{"compound": "InGaZnO4 (space group R3m) with 6.25% Si substitution on the Ga sublattice (7.7×10²⁰ cm⁻³)", "system": "crystalline, Ga and Zn in distinct layers, ordered neutral dopants, lattice constants fixed at pristine r2SCAN values, SOC neglected", "method": "TASK on r2SCAN geometries", "remark": "not checked against measurements", "rigid-band Fermi level above the CBM of the pristine host at the same electron density [eV]": 0.918, "D(E_F) for rigid bands of the pure host at matched electron density [per eV per cm³]": 1.5e+21}
{"compound": "In2O3 (Ia-3) with W on 6.25% of the In sites (1.9×10²¹ cm⁻³)", "system": "periodic array of neutral dopants, site beside 6 O, at the undoped r2SCAN lattice, site symmetry 2, no spin-orbit coupling", "method": "LAK on r2SCAN geometries", "remark": "not checked against measurements; another form is close in energy, and other methods may prefer it", "Fermi level position above the CBM [eV]": 1.583}
{"compound": "β-Ga2O3 (space group C2/m) doped with 9.5×10²⁰ cm⁻³ Zr substituting for 2.5% of the Ga", "system": "neutral dopant in a periodic supercell, site coordinated by 6 O, undoped r2SCAN lattice parameters, without SOC", "method": "LAK on r2SCAN geometries", "remark": "not checked against measurements", "rigid-band Fermi level above the CBM of the pristine host at the same electron density [eV]": 1.024, "D(E_F) for rigid bands of the pure host at matched electron density [per eV per cm³]": 1.7e+21}
{"compound": "bulk ZnO (P63mc) in which boron occupies 2.78% of the zinc positions (impurity density 1.2×10²¹ cm⁻³)", "system": "periodic dopants in the neutral charge state, lattice vectors of the r2SCAN-relaxed undoped host, spin-orbit effects omitted", "method": "r2SCAN", "remark": "not checked against measurements", "Fermi level position above the CBM [eV]": 1.193}
{"compound": "SnO2 (tetragonal, P42/mnm) with 3.12% Nb occupancy of the Sn site (8.6×10²⁰ cm⁻³)", "system": "periodic dopants in the neutral charge state, lattice vectors of the r2SCAN-relaxed undoped host, spin-orbit effects omitted", "method": "TASK on r2SCAN geometries", "remark": "not checked against measurements; dopant states pin the Fermi level, so the carrier count is an estimate", "Fermi level position above the CBM [eV]": 0.466}
{"compound": "InGaZnO4 (R3m) with H on 1.56% of the O sites (7.7×10²⁰ cm⁻³)", "system": "crystal with Ga and Zn in separate layers, periodic array of neutral dopants, site beside 1 Ga and 3 Zn, at the undoped r2SCAN lattice, no spin-orbit coupling", "method": "LAK on r2SCAN geometries", "remark": "not checked against measurements; the Fermi level is uncertain", "Fermi level position above the CBM [eV]": 0.860}
{"compound": "β-Ga2O3 (space group C2/m) doped with 9.5×10²⁰ cm⁻³ Sn substituting for 2.5% of the Ga", "system": "neutral dopant in a periodic supercell, site coordinated by 6 O, undoped r2SCAN lattice parameters, without SOC", "method": "HSE06 on r2SCAN geometries", "remark": "not checked against measurements", "rigid-band Fermi level above the CBM of the pristine host at the same electron density [eV]": 1.044, "D(E_F) for rigid bands of the pure host at matched electron density [per eV per cm³]": 1.7e+21}
{"compound": "SnO2 (tetragonal, P42/mnm) with 1.56% H occupancy of the O site (8.6×10²⁰ cm⁻³)", "system": "periodic dopants in the neutral charge state, lattice vectors of the r2SCAN-relaxed undoped host, spin-orbit effects omitted", "method": "r2SCAN", "remark": "not checked against measurements", "height of the Fermi level above the conduction band bottom in the undoped crystal with the same free-electron density and a uniform neutralising background [eV]": 1.117}
{"compound": "P42/mnm SnO2 with [Ta_Sn] = 1.7×10²¹ cm⁻³ (6.25% of Sn sites)", "system": "periodic dopants in the neutral charge state, lattice vectors of the r2SCAN-relaxed undoped host, spin-orbit effects omitted", "method": "LAK on r2SCAN geometries", "remark": "not checked against measurements; the band is ill-defined, so it's taken as rigid; the Fermi level is uncertain; dopant states pin the Fermi level, so the carrier count is an estimate", "Fermi level position above the CBM [eV]": 1.346}
{"compound": "Sb-doped 3C-SiC (F-43m) with 3.12% of the C sites substituted (1.5×10²¹ cm⁻³)", "system": "periodic dopants in the neutral charge state, lattice vectors of the r2SCAN-relaxed undoped host, spin-orbit effects omitted", "method": "r2SCAN", "remark": "not checked against measurements", "rigid-band Fermi level above the CBM of the pristine host at the same electron density [eV]": 0.643, "D(E_F) for rigid bands of the pure host at matched electron density [per eV per cm³]": 4e+21}
{"compound": "Bi-doped SiGe (F-43m, 6.25% of Si sites substituted, 1.5×10²¹ cm⁻³)", "system": "ordered alloy supercell, periodic charge-neutral doping, pristine r2SCAN lattice constants, SOC not included", "method": "HSE06 on r2SCAN geometries", "remark": "not checked against measurements; the sampled k-points may miss some valleys", "height of the Fermi level above the conduction band bottom in the undoped crystal with the same free-electron density and a uniform neutralising background [eV]": 0.376}
{"compound": "P-doped SiGe (F-43m, 6.25% of Ge sites substituted, 1.5×10²¹ cm⁻³)", "system": "ordered alloy supercell, periodic charge-neutral doping, pristine r2SCAN lattice constants, SOC not included", "method": "r2SCAN", "remark": "not checked against measurements; the sampled k-points may miss some valleys", "height of the Fermi level above the conduction band bottom in the undoped crystal with the same free-electron density and a uniform neutralising background [eV]": 0.361}
{"compound": "Ge (Fd-3m) doped with 1.56 at.% substitutional Bi (6.8×10²⁰ cm⁻³)", "system": "neutral dopants in a periodic supercell, undoped r2SCAN lattice parameters, without SOC, CBM taken at L", "method": "TASK on r2SCAN geometries", "remark": "not checked against measurements; the sampled k-points may miss some valleys", "height of the Fermi level above the conduction band bottom in the undoped crystal with the same free-electron density and a uniform neutralising background [eV]": 0.419}
{"compound": "β-Ga2O3:Hf (C2/m) with [Hf] = 1.6×10²¹ cm⁻³ (4.17% of the Ga sites)", "system": "uncharged dopants in a regular array, each next to 6 oxygen atoms, r2SCAN lattice as before doping, mirror-only site symmetry, SOC ignored", "method": "HSE06 on r2SCAN geometries", "remark": "not checked against measurements", "Fermi level position above the CBM [eV]": 1.396}
{"compound": "ZnO (P63mc) with La on 2.78% of the Zn sites (1.2×10²¹ cm⁻³)", "system": "periodic array of neutral dopants, at the undoped r2SCAN lattice, no spin-orbit coupling", "method": "r2SCAN", "remark": "not checked against measurements", "Fermi level position above the CBM [eV]": 1.179}
{"compound": "SnO2 (tetragonal, P42/mnm) with 1.04% H occupancy of the O site (5.7×10²⁰ cm⁻³)", "system": "periodic dopants in the neutral charge state, lattice vectors of the r2SCAN-relaxed undoped host, spin-orbit effects omitted", "method": "TASK on r2SCAN geometries", "remark": "not checked against measurements", "height of the Fermi level above the conduction band bottom in the undoped crystal with the same free-electron density and a uniform neutralising background [eV]": 0.829}
{"compound": "InAs:S (F-43m, N_S = 5.6×10²⁰ cm⁻³, 3.12% of As sites)", "system": "neutral dopant repeated periodically, cell clamped at the dopant-free r2SCAN+rVV10 lattice, SO coupling ignored", "method": "r2SCAN", "remark": "not checked against measurements", "rigid-band Fermi level above the CBM of the pristine host at the same electron density [eV]": 1.313, "D(E_F) for rigid bands of the pure host at matched electron density [per eV per cm³]": 3.1e+21}
{"compound": "InP:Si (F-43m, N_Si = 3.1×10²⁰ cm⁻³, 1.56% of In sites)", "system": "neutral dopant repeated periodically, cell clamped at the dopant-free r2SCAN+rVV10 lattice, SO coupling ignored", "method": "r2SCAN", "remark": "not checked against measurements; the sampled k-points may miss some valleys", "height of the Fermi level above the conduction band bottom in the undoped crystal with the same free-electron density and a uniform neutralising background [eV]": 0.819}
{"compound": "bulk GaN (P63mc) in which sulfur occupies 2.78% of the nitrogen positions (impurity density 1.2×10²¹ cm⁻³)", "system": "periodic dopants in the neutral charge state, lattice vectors of the r2SCAN-relaxed undoped host, spin-orbit effects omitted", "method": "HSE06 on r2SCAN geometries", "remark": "not checked against measurements", "Fermi level position above the CBM [eV]": 1.342}
{"compound": "SiGe:Sb (F-43m, N_Sb = 3.7×10²⁰ cm⁻³, 1.56% of Ge sites)", "system": "ordered alloy supercell, periodic charge-neutral doping, pristine r2SCAN lattice constants, SOC not included", "method": "r2SCAN", "remark": "not checked against measurements", "Fermi level position above the CBM [eV]": 0.146}
{"compound": "4H-SiC (P63mc) with As on 2.08% of the Si sites (1.0×10²¹ cm⁻³)", "system": "periodic array of neutral dopants, site beside 4 C (quasi-cubic), at the undoped r2SCAN lattice, site symmetry 3m, no spin-orbit coupling", "method": "LAK on r2SCAN geometries", "remark": "not checked against measurements; another form is close in energy, and other methods may prefer it", "height of the Fermi level above the conduction band bottom in the undoped crystal with the same free-electron density and a uniform neutralising background [eV]": 0.326}
{"compound": "InAs:Te (F-43m, N_Te = 2.8×10²⁰ cm⁻³, 1.56% of As sites)", "system": "neutral dopant repeated periodically, cell clamped at the dopant-free r2SCAN+rVV10 lattice, SO coupling ignored", "method": "TASK on r2SCAN geometries", "remark": "not checked against measurements; the sampled k-points may miss some valleys", "Fermi level position above the CBM [eV]": 1.122}
{"compound": "Si3Ge (P-4m2) doped to a level of 7.5×10²⁰/cm³ by replacing 6.25% of its Ge with P", "system": "ordered alloy supercell, periodic charge-neutral doping, pristine r2SCAN lattice constants, SOC not included", "method": "r2SCAN", "remark": "not checked against measurements", "rigid-band Fermi level above the CBM of the pristine host at the same electron density [eV]": 0.403, "D(E_F) for rigid bands of the pure host at matched electron density [per eV per cm³]": 4.2e+21}
{"compound": "3C-SiC (F-43m) with Te on 0.926% of the Si sites (4.5×10²⁰ cm⁻³)", "system": "periodic array of neutral dopants, at the undoped r2SCAN lattice, no spin-orbit coupling", "method": "TASK on r2SCAN geometries", "remark": "not checked against measurements", "height of the Fermi level above the conduction band bottom in the undoped crystal with the same free-electron density and a uniform neutralising background [eV]": 0.502}
{"compound": "InAs (F-43m) with Sn on 3.12% of the In sites (5.6×10²⁰ cm⁻³)", "system": "periodic array of neutral dopants, at the undoped r2SCAN+rVV10 lattice, no spin-orbit coupling", "method": "r2SCAN", "remark": "not checked against measurements", "rigid-band Fermi level above the CBM of the pristine host at the same electron density [eV]": 1.313, "D(E_F) for rigid bands of the pure host at matched electron density [per eV per cm³]": 3.1e+21}
{"compound": "InGaZnO4 (R3m) containing 1.4×10²¹ cm⁻³ of Ce_Ga defects (11.1% of Ga sites)", "system": "crystalline, Ga and Zn in distinct layers, ordered neutral dopants, lattice constants fixed at pristine r2SCAN values, SOC neglected", "method": "r2SCAN", "remark": "not checked against measurements; dopant states pin the Fermi level, so the carrier count is an estimate", "rigid-band Fermi level above the CBM of the pristine host at the same electron density [eV]": 0.660, "D(E_F) for rigid bands of the pure host at matched electron density [per eV per cm³]": 9.7e+20}
{"compound": "Si (Fd-3m) doped with 0.781 at.% substitutional Te (3.9×10²⁰ cm⁻³)", "system": "periodic dopants in the neutral charge state, lattice vectors of the r2SCAN-relaxed undoped host, spin-orbit effects omitted", "method": "LAK on r2SCAN geometries", "remark": "not checked against measurements", "height of the Fermi level above the conduction band bottom in the undoped crystal with the same free-electron density and a uniform neutralising background [eV]": 0.233}
{"compound": "InGaZnO4 (R3m) with Si on 6.25% of the In sites (7.7×10²⁰ cm⁻³)", "system": "crystal with Ga and Zn in separate layers, periodic array of neutral dopants, at the undoped r2SCAN lattice, no spin-orbit coupling", "method": "LAK on r2SCAN geometries", "remark": "not checked against measurements", "height of the Fermi level above the conduction band bottom in the undoped crystal with the same free-electron density and a uniform neutralising background [eV]": 0.973}
{"compound": "In2O3 (Ia-3) doped with hydrogen to 9.5×10²⁰ cm⁻³ (2.08% of the oxygen sites)", "system": "periodic dopants in the neutral charge state, lattice vectors of the r2SCAN-relaxed undoped host, spin-orbit effects omitted", "method": "HSE06 on r2SCAN geometries", "remark": "not checked against measurements", "Fermi level position above the CBM [eV]": 1.043}
{"compound": "β-Ga2O3:Sn (C2/m) with [Sn] = 1.6×10²¹ cm⁻³ (4.17% of the Ga sites)", "system": "uncharged dopants in a regular array, each next to 6 oxygen atoms, r2SCAN lattice as before doping, mirror-only site symmetry, SOC ignored", "method": "HSE06 on r2SCAN geometries", "remark": "not checked against measurements; the Fermi level is uncertain", "Fermi level position above the CBM [eV]": 1.410}
{"compound": "InGaZnO4 (space group R3m) with 6.25% Hf substitution on the Ga sublattice (7.7×10²⁰ cm⁻³)", "system": "crystalline, Ga and Zn in distinct layers, ordered neutral dopants, lattice constants fixed at pristine r2SCAN values, SOC neglected", "method": "LAK on r2SCAN geometries", "remark": "not checked against measurements", "height of the Fermi level above the conduction band bottom in the undoped crystal with the same free-electron density and a uniform neutralising background [eV]": 0.973}
{"compound": "SiGe:Bi (F-43m, N_Bi = 3.7×10²⁰ cm⁻³, 1.56% of Ge sites)", "system": "ordered alloy supercell, periodic charge-neutral doping, pristine r2SCAN lattice constants, SOC not included", "method": "r2SCAN", "remark": "not checked against measurements", "Fermi level position above the CBM [eV]": 0.130}